HSE03 gives the (0001) Co₃Al₄ surface (space group R-3m, rhombohedral) (6.4 Å thin film) a calculated band gap of 0.00 eV.